Computed values

- quartz (silicon(IV) oxide) [#154], point defect Na_{i}, overall spin moment 1 μB when the defect charge is 0, 0 μB when it is -1, metastable arrangement when it is -1: DFT-r2SCAN (remark: one charge is never the lowest (negative U); one vibration describes it poorly; such values missed their lab check) Huang–Rhys factor in charge state 0, starting from the geometry of charge state -1 93, effective phonon energy ħΩ in charge state 0, along the 0/-1 configuration coordinate 34 meV, effective phonon energy ħΩ in charge state -1, along the 0/-1 configuration coordinate 48 meV, PL FWHM (0 K, hole capture, initial charge -1) 0.61 eV